Calculated properties

PET-OMat-S (machine-learned potential) gives AgCd2AlSe4 (space group P1) (P1-type order, 50% pairs of dissimilar atoms) a ΔE relative to the Cm configuration of -1.517 meV per atom.
sX-LDA predicts that LiCu2TaSeS3 (space group Imm2) (remark: doubtful: it includes the strain energy of another functional's geometry) has a ΔE relative to the Cm configuration of 1.331 meV per atom.